DFT results

Within r2SCAN, Ca₄YO(BO₃)₃ (Cm, monoclinic) is found to have an effective e33 along the optimum direction of 0.86 C/m², a largest longitudinal piezoelectric modulus d of 7.0 pC/N, a largest shear piezoelectric modulus d of 12.5 pC/N, an absolute value of the hydrostatic piezoelectric charge coefficient of 2.7 pC/N, a longitudinal g_max of 68.0 mV m/N and a maximum piezoelectric coupling k² for the thickness mode of 4.0 %.

Within r2SCAN, InAlN₂ (Pmc2₁, orthorhombic) is found to have an effective e33 along the optimum direction of 1.17 C/m², a largest longitudinal piezoelectric modulus d of 5.2 pC/N, a largest shear piezoelectric modulus d of 7.5 pC/N, an absolute value of the hydrostatic piezoelectric charge coefficient of 0.1 pC/N, a longitudinal g_max of 49.1 mV m/N and a maximum piezoelectric coupling k² for the thickness mode of 4.1 %.

Zr₂Ni₂GaBi (I4̄2d, tetragonal) was studied in r2SCAN, where its effective e33 along the optimum direction equals 0.08 C/m², its largest longitudinal piezoelectric modulus d equals 0.6 pC/N, its largest shear piezoelectric modulus d equals 1.3 pC/N, its absolute value of the hydrostatic piezoelectric charge coefficient equals 0.0 pC/N, its longitudinal g_max equals 2.5 mV m/N and its maximum piezoelectric coupling k² for the thickness mode equals 0.0 %.

Within r2SCAN, CaCu₂SiS₄ (I4̄2m, tetragonal) is found to have an effective e33 along the optimum direction of 0.71 C/m², a largest longitudinal piezoelectric modulus d of 25.5 pC/N, a largest shear piezoelectric modulus d of 111 pC/N, an absolute value of the hydrostatic piezoelectric charge coefficient of 0.0 pC/N, a longitudinal g_max of 207 mV m/N and a maximum piezoelectric coupling k² for the thickness mode of 5.4 %.

MgSc₂MoO₆ (P1, triclinic) was studied in r2SCAN+U and HSE06, where its effective e33 along the optimum direction equals 0.69 C/m², its largest longitudinal piezoelectric modulus d equals 2.9 pC/N, its largest shear piezoelectric modulus d equals 4.6 pC/N, its absolute value of the hydrostatic piezoelectric charge coefficient equals 2.6 pC/N, its longitudinal g_max equals 19.1 mV m/N and its maximum piezoelectric coupling k² for the thickness mode equals 1.3 %.

K₂S₅ (P2₁2₁2₁, orthorhombic) was studied in r2SCAN+rVV10 and r2SCAN, where its effective e33 along the optimum direction equals 0.01 C/m², its largest longitudinal piezoelectric modulus d equals 0.4 pC/N, its largest shear piezoelectric modulus d equals 8.2 pC/N, its absolute value of the hydrostatic piezoelectric charge coefficient equals 0.0 pC/N, its longitudinal g_max equals 6.5 mV m/N and its maximum piezoelectric coupling k² for the thickness mode equals 0.0 %.

Within r2SCAN, MgBe2S3 (Cc) is found to have an effective e33 along the optimum direction of 0.12 C/m², a largest longitudinal piezoelectric modulus d of 1.3 pC/N, a largest shear piezoelectric modulus d of 2.2 pC/N, an absolute value of the hydrostatic piezoelectric charge coefficient of 0.5 pC/N, a longitudinal g_max of 19.6 mV m/N and a maximum piezoelectric coupling k² for the thickness mode of 0.2 %.

Zn₂TeSe (R3m, rhombohedral) was studied in r2SCAN+rVV10 and r2SCAN, where its effective e33 along the optimum direction equals 0.07 C/m², its largest longitudinal piezoelectric modulus d equals 0.8 pC/N, its largest shear piezoelectric modulus d equals 1.4 pC/N, its absolute value of the hydrostatic piezoelectric charge coefficient equals 0.7 pC/N, its longitudinal g_max equals 8.9 mV m/N and its maximum piezoelectric coupling k² for the thickness mode equals 0.0 %.

YIn(AsO₄)₂ (I4̄m2, tetragonal) was studied in r2SCAN, where its effective e33 along the optimum direction equals 0.07 C/m², its largest longitudinal piezoelectric modulus d equals 0.5 pC/N, its largest shear piezoelectric modulus d equals 1.0 pC/N, its absolute value of the hydrostatic piezoelectric charge coefficient equals 0.0 pC/N, its longitudinal g_max equals 5.2 mV m/N and its maximum piezoelectric coupling k² for the thickness mode equals 0.0 %.

Within r2SCAN+U and HSE06, KMn(CO₃)F (P6̄c2, hexagonal) is found to have an effective e33 along the optimum direction of 0.15 C/m², a largest longitudinal piezoelectric modulus d of 3.8 pC/N, a largest shear piezoelectric modulus d of 7.7 pC/N, an absolute value of the hydrostatic piezoelectric charge coefficient of 0.0 pC/N, a longitudinal g_max of 58.9 mV m/N and a maximum piezoelectric coupling k² for the thickness mode of 0.5 %.

SrTaO2N (Cc) was studied in r2SCAN, where its effective e33 along the optimum direction equals 7.30 C/m², its largest longitudinal piezoelectric modulus d equals 31.0 pC/N, its largest shear piezoelectric modulus d equals 48.2 pC/N, its absolute value of the hydrostatic piezoelectric charge coefficient equals 32.3 pC/N, its longitudinal g_max equals 34.0 mV m/N and its maximum piezoelectric coupling k² for the thickness mode equals 24.7 %.

Within r2SCAN+rVV10 and r2SCAN, MgCdSeS (P3m1, trigonal) is found to have an effective e33 along the optimum direction of 0.48 C/m², a largest longitudinal piezoelectric modulus d of 10.3 pC/N, a largest shear piezoelectric modulus d of 15.2 pC/N, an absolute value of the hydrostatic piezoelectric charge coefficient of 0.4 pC/N, a longitudinal g_max of 134 mV m/N and a maximum piezoelectric coupling k² for the thickness mode of 3.7 %.

As₂P (Cm, monoclinic) was studied in r2SCAN+rVV10 and r2SCAN, where its effective e33 along the optimum direction equals 0.12 C/m², its largest longitudinal piezoelectric modulus d equals 5.1 pC/N, its largest shear piezoelectric modulus d equals 5.5 pC/N, its absolute value of the hydrostatic piezoelectric charge coefficient equals 3.6 pC/N, its longitudinal g_max equals 54.0 mV m/N and its maximum piezoelectric coupling k² for the thickness mode equals 0.6 %.

Within r2SCAN+rVV10 and r2SCAN, Te₂Se (P6₃mc, hexagonal) is found to have an effective e33 along the optimum direction of 0.92 C/m², a largest longitudinal piezoelectric modulus d of 54.5 pC/N, a largest shear piezoelectric modulus d of 148 pC/N, an absolute value of the hydrostatic piezoelectric charge coefficient of 13.6 pC/N, a longitudinal g_max of 101 mV m/N and a maximum piezoelectric coupling k² for the thickness mode of 4.2 %.

HgZnSe₂ (Pna2₁, orthorhombic) was studied in r2SCAN+rVV10 and r2SCAN, where its effective e33 along the optimum direction equals 0.29 C/m², its largest longitudinal piezoelectric modulus d equals 5.2 pC/N, its largest shear piezoelectric modulus d equals 10.4 pC/N, its absolute value of the hydrostatic piezoelectric charge coefficient equals 1.3 pC/N, its longitudinal g_max equals 38.1 mV m/N and its maximum piezoelectric coupling k² for the thickness mode equals 0.6 %.

Within r2SCAN, zincblende ZnO is found to have an effective e33 along the optimum direction of 0.99 C/m², a largest longitudinal piezoelectric modulus d of 7.4 pC/N, a largest shear piezoelectric modulus d of 12.8 pC/N, an absolute value of the hydrostatic piezoelectric charge coefficient of 0.0 pC/N, a longitudinal g_max of 79.5 mV m/N and a maximum piezoelectric coupling k² for the thickness mode of 4.7 %.

C₂H₆N₄O₄PRb (Fdd2, orthorhombic) was studied in r2SCAN+rVV10 and r2SCAN, where its effective e33 along the optimum direction equals 0.11 C/m², its largest longitudinal piezoelectric modulus d equals 3.7 pC/N, its largest shear piezoelectric modulus d equals 6.0 pC/N, its absolute value of the hydrostatic piezoelectric charge coefficient equals 2.5 pC/N, its longitudinal g_max equals 92.9 mV m/N and its maximum piezoelectric coupling k² for the thickness mode equals 0.8 %.

Cd₄ZnO₅ (I4, tetragonal) was studied in r2SCAN, where its effective e33 along the optimum direction equals 2.40 C/m², its largest longitudinal piezoelectric modulus d equals 23.6 pC/N, its largest shear piezoelectric modulus d equals 24.3 pC/N, its absolute value of the hydrostatic piezoelectric charge coefficient equals 8.5 pC/N, its longitudinal g_max equals 83.1 mV m/N and its maximum piezoelectric coupling k² for the thickness mode equals 12.6 %.

Within r2SCAN+rVV10 and r2SCAN, CaLaAsS (R3m, rhombohedral) is found to have an effective e33 along the optimum direction of 0.06 C/m², a largest longitudinal piezoelectric modulus d of 1.7 pC/N, a largest shear piezoelectric modulus d of 2.5 pC/N, an absolute value of the hydrostatic piezoelectric charge coefficient of 0.8 pC/N, a longitudinal g_max of 11.5 mV m/N and a maximum piezoelectric coupling k² for the thickness mode of 0.0 %.

Within r2SCAN, AgCuCdSiSe₄ (I4̄, tetragonal) is found to have an effective e33 along the optimum direction of 0.21 C/m², a largest longitudinal piezoelectric modulus d of 4.1 pC/N, a largest shear piezoelectric modulus d of 8.1 pC/N, an absolute value of the hydrostatic piezoelectric charge coefficient of 0.0 pC/N, a longitudinal g_max of 41.0 mV m/N and a maximum piezoelectric coupling k² for the thickness mode of 0.5 %.

Within r2SCAN+rVV10 and r2SCAN, Sr₂MgP₂ (Cmc2₁, orthorhombic) is found to have an effective e33 along the optimum direction of 0.39 C/m², a largest longitudinal piezoelectric modulus d of 9.8 pC/N, a largest shear piezoelectric modulus d of 16.7 pC/N, an absolute value of the hydrostatic piezoelectric charge coefficient of 1.6 pC/N, a longitudinal g_max of 77.8 mV m/N and a maximum piezoelectric coupling k² for the thickness mode of 1.8 %.

Cd₃ZnTe₄ (P4̄3m, cubic) was studied in r2SCAN+rVV10 and r2SCAN, where its effective e33 along the optimum direction equals 0.07 C/m², its largest longitudinal piezoelectric modulus d equals 1.7 pC/N, its largest shear piezoelectric modulus d equals 2.9 pC/N, its absolute value of the hydrostatic piezoelectric charge coefficient equals 0.0 pC/N, its longitudinal g_max equals 18.2 mV m/N and its maximum piezoelectric coupling k² for the thickness mode equals 0.1 %.

Within r2SCAN+rVV10 and r2SCAN, MgZnTe2 (Pmn21) is found to have an effective e33 along the optimum direction of 0.07 C/m², a largest longitudinal piezoelectric modulus d of 1.4 pC/N, a largest shear piezoelectric modulus d of 2.5 pC/N, an absolute value of the hydrostatic piezoelectric charge coefficient of 0.1 pC/N, a longitudinal g_max of 17.8 mV m/N and a maximum piezoelectric coupling k² for the thickness mode of 0.1 %.

SrCaGa4O8 (Imm2) was studied in r2SCAN, where its effective e33 along the optimum direction equals 1.35 C/m², its largest longitudinal piezoelectric modulus d equals 12.1 pC/N, its largest shear piezoelectric modulus d equals 15.1 pC/N, its absolute value of the hydrostatic piezoelectric charge coefficient equals 3.3 pC/N, its longitudinal g_max equals 111 mV m/N and its maximum piezoelectric coupling k² for the thickness mode equals 11.1 %.